Computed values

At the r2SCAN level, KAuO2 (No. 12) shows a computed direct gap Eg,dir of 2.038 eV.
According to PBEsol, BaPdGa (No. 129) has a ρλ figure of merit for c-axis transport of 25.47 10⁻¹⁶ Ω m².
At the DD-RSH-CAM+SOC level, Ga2Al2BAs5 (No. 160) shows a computed direct gap Eg,dir of 0.717 eV.
At the optB88-vdW level, La4Pd2Zn2BC (No. 139) (uniaxially strained by +1.2% along [100]) shows an electronic DOS in a window of about ±0.2 eV centered on the Fermi energy of 0.684 states/eV per atom.